Calculated properties

compound  symmetry  theory  formation energy [eV atom⁻¹]
MnRhTe  F-43m  LDA  0.0